r2SCAN run on FeSi-type OsSi(110) slab (space group P2_13, cubic) finished: E_surf = 2.41 J/m2
r2SCAN run on BaIn6 (space group P4/nbm), (211) surface finished: E_surf = 0.54 J/m2
r2SCAN run on TiIn (space group P4/mmm), (100) surface finished: E_surf = 1.51 J/m2
r2SCAN run on KSnSb(0001) slab (space group P6_3mc, hexagonal) finished: E_surf = 0.37 J/m2
PBEsol run on Ti3NbAl2(02-21) slab (space group P-3m1, trigonal) finished: E_surf = 2.42 J/m2
r2SCAN run on TiCo6Ge6(10-10) slab (space group P6/mmm, hexagonal) finished: E_surf = 1.60 J/m2
r2SCAN run on Co21Ga2B6(110) slab (space group Fm-3m, cubic) finished: E_surf = 2.49 J/m2
r2SCAN run on Cu2MnSiTe4(101) slab (space group I-42m, tetragonal) finished: E_surf = 0.38 J/m2
r2SCAN+rVV10 run on defect chalcopyrite ZnGa2Te4(100) slab (space group I-4, tetragonal) finished: E_surf = 0.55 J/m2
r2SCAN run on Hf2GaN (space group P63/mmc), (10-11) surface finished: E_surf = 1.79 J/m2
r2SCAN run on HgAs2O6(11-20) slab (space group P-31m, trigonal) finished: E_surf = 0.67 J/m2
r2SCAN run on GaSiO3(10-11) slab (space group P-31m, trigonal) finished: E_surf = 1.22 J/m2
r2SCAN run on Rb2SiS3(001) slab (space group C2/m, monoclinic) finished: E_surf = 0.21 J/m2
r2SCAN+rVV10 run on CdAlSbTe(01-15) slab (space group R3m, rhombohedral) (remark: may be polar) finished: E_surf = 0.68 J/m2
r2SCAN+rVV10 run on Cd5OS4 (space group P21), (101) surface finished: E_surf = 0.60 J/m2
r2SCAN run on Co7Zn(30-31) slab (space group P-6m2, hexagonal) finished: E_surf = 2.26 J/m2
r2SCAN run on Hf6NiAl2(21-31) slab (space group P-62m, hexagonal), no spin finished: E_surf = 2.15 J/m2
r2SCAN run on SmPt2Si2(111) slab (space group P4/nmm, tetragonal) finished: E_surf = 1.46 J/m2
r2SCAN run on LiSr2GaAs2F2 (space group P-4m2), (112) surface finished: E_surf = 0.72 J/m2
r2SCAN run on A15 Ti3Hg(211) slab finished: E_surf = 1.94 J/m2
r2SCAN run on BaMg2RhH8 (space group P42/mmc), (112) surface finished: E_surf = 0.39 J/m2
r2SCAN run on NaCr2S4(101) slab (space group P2/m, monoclinic) finished: E_surf = 0.44 J/m2
r2SCAN run on Ni2TiIn (space group Fm-3m), (110) surface, no spin finished: E_surf = 1.65 J/m2
r2SCAN+rVV10 run on MoGa2 (space group Cmcm), (131) surface finished: E_surf = 2.09 J/m2
r2SCAN run on K2S2O7 (space group C2/c), (310) surface (remark: perhaps lowered by a distortion) finished: E_surf = 0.24 J/m2
r2SCAN+U run on Ba4FeNbO8(102) slab (space group P2_1/c, monoclinic) finished: E_surf = 0.67 J/m2
r2SCAN run on Y2TeS (space group R3m), (01-15) surface finished: E_surf = 0.77 J/m2
r2SCAN+rVV10 run on Hg3Te2Cl2 (space group I213), (211) surface finished: E_surf = 0.39 J/m2
r2SCAN run on Mn2ZnN(010) slab (space group Cmcm, orthorhombic) finished: E_surf = 1.29 J/m2
r2SCAN+rVV10 run on PdSbO4(310) slab (space group I4_1md, tetragonal) finished: E_surf = 1.32 J/m2
r2SCAN run on La4In (space group I4/m), (310) surface finished: E_surf = 0.81 J/m2
r2SCAN run on Li2CaGeO4 (space group I-42m), (101) surface finished: E_surf = 1.12 J/m2